Computed values

VMnAs in P4/nmm
functional: GGA-PBEsol
average DOS within approximately ±0.4 eV of the Fermi level: 0.756 states/eV per atom
highest spin moment of any atom: 2.845 Bohr magnetons

Ge$_2$Nb$_4$GaSiSb$_4$ in I$\bar{4}$2m
functional: HSE
average DOS within approximately ±0.4 eV of the Fermi level: 0.209 states/eV per atom
highest Gamma-point phonon wavenumber of the calculated cell: 327.7 cm-1
energy relative to the composition-weighted average of GeNb$_2$SiSb$_2$ and GeNb$_2$GaSb$_2$ in their P$\bar{4}$m2 forms: -10.18 meV per atom